We ran r2SCAN+rVV10 on Ga2Ge2AsTe (No. 164) and found that its shear modulus is 29 GPa and its Young's modulus is 72 GPa.
We ran r2SCAN+rVV10 on Zn4In3Ga3As6Te4 (No. 1) and found that its shear modulus is 31 GPa and its Young's modulus is 78 GPa.
When LiAlSi2N4 (No. 7) is calculated with r2SCAN+rVV10, the shear modulus is 132 GPa and the Young's modulus is 321 GPa.
When HgCdS2 (No. 122) is calculated with r2SCAN+rVV10, the shear modulus is 15 GPa and the Young's modulus is 41 GPa.
When AgBiS2 (No. 156) is calculated with r2SCAN meta-GGA, the shear modulus is 15 GPa and the Young's modulus is 41 GPa.
We ran r2SCAN+rVV10 on KReN2 (No. 64) and found that its shear modulus is 12 GPa and its Young's modulus is 34 GPa.
When GaTi15O32 (No. 6) is calculated with r2SCAN+U, the shear modulus is 60 GPa and the Young's modulus is 164 GPa.
When Ba3Si4C6 (P6/mmm) is calculated with r2SCAN meta-GGA, the shear modulus is 42 GPa and the Young's modulus is 109 GPa.
We ran r2SCAN meta-GGA on LiTiRhGe (F-43m) and found that its shear modulus is 77 GPa and its Young's modulus is 198 GPa.
When Mg5In2Ga4O8(PO4)4 (No. 12) is calculated with r2SCAN meta-GGA, the shear modulus is 68 GPa and the Young's modulus is 173 GPa.
When Ta7Nb2Au4C6 (No. 10) is calculated with DFT (PBEsol), the shear modulus is 100 GPa and the Young's modulus is 263 GPa.
We ran r2SCAN meta-GGA on CsUVO6 (No. 14) and found that its shear modulus is 21 GPa and its Young's modulus is 54 GPa.
We ran r2SCAN meta-GGA on Hf2C (No. 227) and found that its shear modulus is 80 GPa and its Young's modulus is 204 GPa.
When Al4Sb2Te3 (No. 44) is calculated with r2SCAN+rVV10, the shear modulus is 22 GPa and the Young's modulus is 55 GPa.
When Ni8Cu3Ga4Ge2Si2 (No. 38) is calculated with r2SCAN meta-GGA, the shear modulus is 68 GPa and the Young's modulus is 178 GPa.
We ran r2SCAN meta-GGA on InAlAs2 (P-4m2) and found that its shear modulus is 36 GPa and its Young's modulus is 91 GPa.
We ran r2SCAN meta-GGA on ScHf6N8 (No. 225) and found that its shear modulus is 186 GPa and its Young's modulus is 449 GPa.
When GaTeCl (No. 58) is calculated with r2SCAN meta-GGA, the shear modulus is 12 GPa and the Young's modulus is 28 GPa.
When Ni5Pt3 (No. 166) is calculated with r2SCAN meta-GGA, the shear modulus is 104 GPa and the Young's modulus is 270 GPa.
When GeSb6Te (No. 6) is calculated with r2SCAN+rVV10, the shear modulus is 21 GPa and the Young's modulus is 54 GPa.
We ran r2SCAN meta-GGA on Cu11Se6 (No. 2) and found that its shear modulus is 9 GPa and its Young's modulus is 25 GPa.
We ran r2SCAN+rVV10 on Mg2Pt2W3MoS16 (Cmm2) and found that its shear modulus is 7 GPa and its Young's modulus is 18 GPa.
We ran r2SCAN meta-GGA on Co2SiN3 (No. 36) and found that its shear modulus is 66 GPa and its Young's modulus is 178 GPa.
When Pd2Zn11 (I-43m) is calculated with r2SCAN meta-GGA, the shear modulus is 55 GPa and the Young's modulus is 143 GPa.
When Ti2TaCN2 (No. 194) is calculated with r2SCAN meta-GGA, the shear modulus is 205 GPa and the Young's modulus is 502 GPa.
When LaGaSi (No. 109) is calculated with r2SCAN+rVV10, the shear modulus is 56 GPa and the Young's modulus is 138 GPa.
We ran DFT (PBEsol) on MgSi4C4O (P3m1) and found that its shear modulus is 164 GPa and its Young's modulus is 386 GPa.
When GeSi4Cl2 (No. 164) is calculated with r2SCAN+D4, the shear modulus is 22 GPa and the Young's modulus is 55 GPa.
When Cr2Be3Si (P4332) (no spin) is calculated with r2SCAN meta-GGA, the shear modulus is 165 GPa and the Young's modulus is 390 GPa.
When Mn2Fe7Si3 (No. 2) is calculated with r2SCAN meta-GGA, the shear modulus is 85 GPa and the Young's modulus is 207 GPa.
When ScTaFe2 (No. 225) is calculated with r2SCAN meta-GGA, the shear modulus is 83 GPa and the Young's modulus is 200 GPa.
We ran r2SCAN meta-GGA on MnRhP (No. 189) and found that its shear modulus is 77 GPa and its Young's modulus is 202 GPa.